Computed values

compound & symmetry & expt. & method & D$_{calc}$ [g/cm^3] & mean nearest-neighbor separation [Å] & a [Å] & mean bond length between the Cd site and its 8 nearest neighbours [Å] \\
\hline
cadmium dibromide (CdBr$_{2}$) & Fm-3m & CdBr2 (hexagonal): density = 5.192 g/cm³ & hybrid DFT (HSE06) & 5.387 & 3.009 & 6.950 & 3.009 \\